Simulation summary

## Ti$_4$C$_2$GeSn(11-20) [P-6m2, no. 187], 4.7 Å slab
DFT-r2SCAN results
average nearest-neighbor distance: 2.206 angstrom
distance between the top and bottom atomic planes of the slab: 3.151 angstrom
separation of the closest pair of atoms: 1.987 angstrom

## Pd$_2$Cu$_3$Ga$_8$(010) [Cmmm, no. 65], 18.4 Å slab
DFT-r2SCAN results
average nearest-neighbor distance: 2.505 angstrom
distance between the top and bottom atomic planes of the slab: 18.14 angstrom
separation of the closest pair of atoms: 2.425 angstrom

## Mn3Au4 [I4/mmm], (110) surface, 11.7 Å film
DFT-PBEsol results
remark: not the ground state
average nearest-neighbor distance: 2.672 angstrom
distance between the top and bottom atomic planes of the slab: 9.452 angstrom
separation of the closest pair of atoms: 2.619 angstrom

## BaNiSn(001) [P2$_1$3, no. 198], 3.4 Å slab
DFT-r2SCAN results
average nearest-neighbor distance: 2.608 angstrom
distance between the top and bottom atomic planes of the slab: 1.951 angstrom
separation of the closest pair of atoms: 2.433 angstrom

## Ni2AgCuIn2 [P3m1], (11-20) surface, 8.7 Å film
DFT-r2SCAN results
average nearest-neighbor distance: 2.557 angstrom
distance between the top and bottom atomic planes of the slab: 8.318 angstrom
separation of the closest pair of atoms: 2.442 angstrom

## CsRbPdSe$_2$(100) [Imm2, no. 44], 15.3 Å slab
DFT-r2SCAN results
average nearest-neighbor distance: 2.843 angstrom
distance between the top and bottom atomic planes of the slab: 14.36 angstrom
separation of the closest pair of atoms: 2.360 angstrom

## LaPdAg2In4 [R-3m], (10-10) surface, 4.0 Å film
DFT-r2SCAN results
average nearest-neighbor distance: 2.800 angstrom
distance between the top and bottom atomic planes of the slab: 3.683 angstrom
separation of the closest pair of atoms: 2.625 angstrom

## Co$_2$Ni$_8$Zn(100) [C2/m, no. 12], 12.2 Å slab
DFT-PBEsol results
average nearest-neighbor distance: 2.389 angstrom
distance between the top and bottom atomic planes of the slab: 11.26 angstrom
separation of the closest pair of atoms: 2.305 angstrom

## CeRh2Sn2 [P4/nmm], (100) surface, 8.8 Å film
DFT-PBEsol results
average nearest-neighbor distance: 2.686 angstrom
distance between the top and bottom atomic planes of the slab: 7.521 angstrom
separation of the closest pair of atoms: 2.615 angstrom

## TiPd [P4/mmm], (110) surface, 15.8 Å film
DFT-r2SCAN results
average nearest-neighbor distance: 2.749 angstrom
distance between the top and bottom atomic planes of the slab: 14.04 angstrom
separation of the closest pair of atoms: 2.695 angstrom

## HfW$_2$RuO$_8$(010) [Cmm2, no. 35], 10.3 Å slab
DFT-r2SCAN results
average nearest-neighbor distance: 1.935 angstrom
distance between the top and bottom atomic planes of the slab: 9.428 angstrom
separation of the closest pair of atoms: 1.813 angstrom

## La$_2$Si$_2$O$_7$ (lanthanum disilicate) [C2/m, no. 12], (110) slab, 17.0 Å slab
DFT-HSE06 results
average nearest-neighbor distance: 1.762 angstrom
distance between the top and bottom atomic planes of the slab: 15.48 angstrom
separation of the closest pair of atoms: 1.613 angstrom

## CoTeMoO6 [P21212], sheet, 2 layers
r²SCAN+rVV10 results
remark: not the ground state
average nearest-neighbor distance: 1.848 angstrom
height difference Δz between the highest and lowest atoms: 16.24 angstrom
average interlayer distance d: 8.765 angstrom

## TiTa$_2$Nb$_2$(110) [C2/m, no. 12], 8.7 Å slab
DFT-r2SCAN results
average nearest-neighbor distance: 2.696 angstrom
distance between the top and bottom atomic planes of the slab: 7.555 angstrom
separation of the closest pair of atoms: 2.651 angstrom

## CaPdCuZn(11-20) [R3m, no. 160], 8.5 Å slab
DFT-r2SCAN results
average nearest-neighbor distance: 2.578 angstrom
distance between the top and bottom atomic planes of the slab: 6.405 angstrom
separation of the closest pair of atoms: 2.469 angstrom

## ThIrBi, (110)-oriented slab, thickness ≈ 7 Å, Y substituted for the outermost Th
DFT-PBEsol results
average nearest-neighbor distance: 2.760 angstrom
height difference Δz between the highest and lowest atoms: 5.012 angstrom
substituent–host NN distance in the slab: 2.800 angstrom

## La2SbO2 [I4/mmm], (101) surface, 3.8 Å film
DFT-r2SCAN results
average nearest-neighbor distance: 2.475 angstrom
distance between the top and bottom atomic planes of the slab: 2.021 angstrom
separation of the closest pair of atoms: 2.262 angstrom

## InGaAsSb(110) [P222$_1$, no. 17], 4.3 Å slab
DFT-r2SCAN results
average nearest-neighbor distance: 2.519 angstrom
distance between the top and bottom atomic planes of the slab: 3.052 angstrom
separation of the closest pair of atoms: 2.399 angstrom

## V$_3$Cr(110) [P4/mmm, no. 123], 6.2 Å slab
DFT-r2SCAN results
average nearest-neighbor distance: 2.480 angstrom
distance between the top and bottom atomic planes of the slab: 4.115 angstrom
separation of the closest pair of atoms: 2.448 angstrom

## CaAg$_2$In(110) [Fm-3m, no. 225], 7.3 Å slab
DFT-r2SCAN results
average nearest-neighbor distance: 2.955 angstrom
distance between the top and bottom atomic planes of the slab: 5.344 angstrom
separation of the closest pair of atoms: 2.925 angstrom

## Mg7InSn2 [I4/mmm], (100) surface, 9.6 Å film
DFT-r2SCAN results
average nearest-neighbor distance: 2.920 angstrom
distance between the top and bottom atomic planes of the slab: 8.780 angstrom
separation of the closest pair of atoms: 2.859 angstrom

## VWCr$_2$(110) [Fm-3m, no. 225], 4.2 Å slab
DFT-r2SCAN results
average nearest-neighbor distance: 2.363 angstrom
distance between the top and bottom atomic planes of the slab: 2.015 angstrom
separation of the closest pair of atoms: 2.341 angstrom

## RaO [P63/mmc], (11-20) surface, 11.6 Å film
DFT-HSE06 results
average nearest-neighbor distance: 2.639 angstrom
distance between the top and bottom atomic planes of the slab: 10.16 angstrom
separation of the closest pair of atoms: 2.614 angstrom

## InGaNSb(100) [Pmn2$_1$, no. 31], 9.6 Å slab
DFT-r2SCAN results
average nearest-neighbor distance: 2.142 angstrom
distance between the top and bottom atomic planes of the slab: 8.977 angstrom
separation of the closest pair of atoms: 1.838 angstrom